Q: What does PBE0-D3(BJ) on r²SCAN+rVV10 geometries give for one Ar atom in amorphous SiO2 (at one cell's lowest site, centred 3.05 Å from the nearest atom of the undisturbed glass, closest contact Ar to O 3.10 Å) (remark: not checked against measurements; a learned potential made the glass)?
A: The binding energy of the dissolved species in the host (free gas as zero, negative if bound) is -0.16 eV.